First-principles data

- CsOsBr6 in R-3m, #166, external pressure of 1 GPa: PBEsol largest atomic spin magnetic moment 1.698 μ_B